Task: estimate the r²SCAN with the gap of HSE06, with independent particles result for trigonal Na2LiCa3Mg3Sb2AsTe3 (space group No. 157).
Answer: largest principal refractive index at 532 nm 3.20